With hybrid DFT (HSE06), we obtain for the complex formed by a N atom occupying an O lattice site and a F atom occupying an O lattice site (NO–FO) in theta-alumina [C2/m] (charge +1, spin 1/2, on the O site with 3 Al at a mean 1.83 Å and the O site with 3 Al at a mean 1.79 Å, about C1 symmetry, nucleus: O with 3 Al at 1.73 to 1.90 Å, 2.84 Å from the atom with the most spin) a principal ¹⁷O hyperfine value (smallest in size) of -1.49 MHz, a principal ¹⁷O hyperfine value (middle in size) of -1.53 MHz, a principal ¹⁷O hyperfine value (largest in size) of -14.8 MHz and a core-polarization part of the isotropic ¹⁷O hyperfine coupling of 3.38 MHz.
With hybrid DFT (HSE06), we obtain for Fe on Ga's site next to Zr on Ga's site in β-Ga2O3 [C2/m] (charge +1, spin 5/2, on the Ga site with 6 O at a mean 2.00 Å and the Ga site with 6 O at a mean 2.00 Å, about C1 symmetry, nucleus: O with 2 Ga at 1.84 Å and 1 Fe at 1.96 Å, 1.96 Å from the atom with the most spin) a principal ¹⁷O hyperfine value (smallest in size) of -12.3 MHz, a principal ¹⁷O hyperfine value (middle in size) of -15.2 MHz, a principal ¹⁷O hyperfine value (largest in size) of -19.3 MHz and a core-polarization part of the isotropic ¹⁷O hyperfine coupling of 2.75 MHz.
With hybrid DFT (HSE06), we obtain for Sr on Hf's site next to a vacancy of O in monoclinic HfO2 [P21/c] (charge +1, spin 1/2, on the O site with 3 Hf at a mean 2.08 Å, about C1 symmetry, nucleus: O with 2 Hf at 2.06 to 2.21 Å and 1 Sr at 2.34 Å, with the most spin) (remark: this charge is never the stable one) a principal ¹⁷O hyperfine value (smallest in size) of 52.2 MHz, a principal ¹⁷O hyperfine value (middle in size) of 52.4 MHz, a principal ¹⁷O hyperfine value (largest in size) of -273 MHz and a core-polarization part of the isotropic ¹⁷O hyperfine coupling of 92.0 MHz.
Calculations on the complex formed by an Y atom occupying a Zr lattice site and a Sc atom occupying a Hf lattice site (YZr–ScHf) in ordered Hf0.5Zr0.5O2 [Pc] (polar orthorhombic phase, Hf and Zr in alternate (001) planes, charge -1, spin 1/2, about C1 symmetry, nucleus: O with 1 Sc at 2.12 Å, 1 Hf at 2.17 Å and 1 Y at 2.37 Å, with the most spin) with hybrid DFT (HSE06) (remark: this charge is never the stable one) yield a principal ¹⁷O hyperfine value (smallest in size) of 69.8 MHz, a principal ¹⁷O hyperfine value (middle in size) of 70.8 MHz, a principal ¹⁷O hyperfine value (largest in size) of -280 MHz and a core-polarization part of the isotropic ¹⁷O hyperfine coupling of 99.8 MHz.
With hybrid DFT (HSE06), we obtain for a Cr atom occupying a Zr lattice site (CrZr) in m-zirconia (charge -2, spin 2, about C1 symmetry, nucleus: O with 3 Zr at 2.07 to 2.16 Å, 2.78 Å from the atom with the most spin) a principal ¹⁷O hyperfine value (smallest in size) of -3.62 MHz, a principal ¹⁷O hyperfine value (middle in size) of -3.63 MHz, a principal ¹⁷O hyperfine value (largest in size) of -5.80 MHz and a core-polarization part of the isotropic ¹⁷O hyperfine coupling of 0.23 MHz.
With hybrid DFT (HSE06), we obtain for the complex formed by Na in an interstitial position and a C atom occupying an O lattice site (Na_i–C_O) in alpha-quartz silica [P3_221] (charge 0, spin 1/2, about C1 symmetry, nucleus: O with 2 Si at 1.61 to 1.62 Å, 2.8 Å from the atom with the most spin) a principal ¹⁷O hyperfine value (smallest in size) of -6.14 MHz, a principal ¹⁷O hyperfine value (middle in size) of -6.20 MHz, a principal ¹⁷O hyperfine value (largest in size) of -17.4 MHz and a core-polarization part of the isotropic ¹⁷O hyperfine coupling of 2.75 MHz.